Calculated properties

compound; system; theory; remark; E(Lu at site) − E(Lu at mid-film), negative if favorable [eV per Lu]
free-standing (101) slab of tetragonal (P42/nmc) ZrO2 with 6 cation layers; 3.6 × 3.6 × 5.2 Å cell setting, bare surfaces, 2 Zr replaced by Lu in the 2nd cation layer and 1 O removed from the slab per 45 Å² cell; LDA on r²SCAN+rVV10 geometries; "the same calculation in r2SCAN+rVV10 missed its lab check; the doped film is only metastable with the dopants in the middle"; -0.414